Q: What does transition-state theory on r2SCAN+rVV10 give for MoCl5 adsorbed on a full inhibitor layer of CF3COOH (bound by CF3COOH + OH* → C2O2F3* + H2O; 3.4 per nm²) on amorphous SiO2 with 4.1×10¹⁴ OH/cm² (10 Pa gas pressure, 1.45 nm² cell) (remark: not checked against measurements; one patch of a glass that a learned potential made; the slab has a lower form; with estimated vibrations)?
A: The log10 of the equilibrium fractional coverage by the intact molecule, ignoring reactions (400 °C) is -8.8.